{"compound": "D022 Pd3V", "space_group": "I4/mmm, tetragonal", "method": "DFT-r2SCAN", "average V Bader charge [e]": 1.28, "average Pd Bader charge [e]": -0.43}
{"compound": "Sn2UNa3S6", "space_group": "C2/m, monoclinic", "method": "DFT-r2SCAN", "average Na Bader charge [e]": 0.87, "average U Bader charge [e]": 2.15, "average Sn Bader charge [e]": 1.11, "average S Bader charge [e]": -1.16}